Calculated properties

1. Cu2TeBr6 (space group R-3), neutral copper-site vacancy (V_Cu), 36-atom supercell: r²SCAN+D4 cell spin magnetic moment 1 μ_B, maximum spin magnetic moment on a single atom 0.207 μ_B
2. BaRhCu2 (space group R3m): DFT-HSE06 mean density of states in a window of roughly ±0.2 eV centred on EF 0.361 states/eV per atom, average electron speed at the Fermi level 6.952 10⁵ m/s
3. Mo4TaCN4 (space group P3m1), substitutional phosphorus on the carbon site (P_C), site fraction 1/4: DFT-PBEsol substitution energy 0.95 eV
4. YCo2Ge2 (space group P4/nmm), (100) surface, 4.0 Å film: DFT-r2SCAN (remark: doubtful) mean density of states in a window of roughly ±0.2 eV centred on EF 0.868 states/eV per atom
5. Ni2MoSi3 (space group R3m), (11-20) face, t_film = 3.7 Å: DFT-r2SCAN E_surf 1.83 J/m²
6. V5KS8 (space group C2/m), neutral sulfur-site vacancy (v_S) (site 1 of 4), 28-atom supercell, referenced to the pure elements: DFT-HSE06 (remark: doubtful: it includes the strain energy of another functional's geometry) formation energy E_f 2.90 eV
7. Hg3CdSeS3 (space group R3m): Stillinger-Weber (force field) G_VRH 26.27 GPa, Hill Young's modulus EH 69.13 GPa, ω_max(Γ) of the simulation cell 351.8 1/cm, mixing enthalpy with respect to P-43m CdHg3Se4 and P-43m CdHg3S4 3.137 meV atom⁻¹, Poisson's ratio (Hill) 0.316, longitudinal wave speed cL in a polycrystal 3.690 km s⁻¹
8. Cu8Ba4TeSe7 (space group Pm): DFT-PBEsol formation energy per atom -0.87 eV/atom
9. RhFeTa4 (space group P4/mcc): DFT-PBEsol bulk modulus K 239 GPa
10. kotulskite (palladium monotelluride) (space group P63/mmc), (11-20) face, t_film = 6.2 Å: DFT-r2SCAN average nearest-neighbour interatomic distance 2.682 Å, film thickness t from the outermost nuclear positions 4.078 Å, minimum nearest-neighbour distance 2.661 Å
11. Sc6RuGa2 (space group P-62m), (10-10) surface, 6.6 Å film: PBEsol+DMFT maximum long-time d-shell magnetic moment in the paramagnetic phase 0.038 μ_B, maximum equal-time d-shell moment 1.460 μ_B, quasiparticle mass enhancement 1/Z 1.005
12. BiSc2Se (space group R-3m), substitutional titanium on the scandium site (Ti_Sc), site fraction 1/14: MACE-MPA-0 (machine-learned potential) substitution energy 1.30 eV
13. pyrite-type magnesium ditelluride (space group Pa-3), (1 1 0) face, t_film = 7.4 Å: DFT-PBEsol electron affinity χ 3.85 eV
14. trigonal silver fulminate (AgNCO) (space group R-3), substitutional gadolinium on the silver site (Gd_Ag), with 8.33% gadolinium: DFT-PBEsol cell spin magnetic moment 7 μ_B, maximum spin magnetic moment on a single atom 6.776 μ_B
15. Ag3MnSe4 (space group I-42m), (1 0 0) face, t_film = 11.7 Å: DFT-r2SCAN net spin moment 0.27 μ_B/atom
16. BiAg2O3 (space group Pnn2), substitutional phosphorus on the oxygen site (P_O) (site 1 of 3), site fraction 1/12: DFT (LDA) (remark: doubtful: it includes the strain energy of another functional's geometry) substitution energy 2.22 eV